[r2SCAN+rVV10] Ca2Sb3 (Pnna, No. 52): DOS at EF with SOC = 0.20 per eV per atom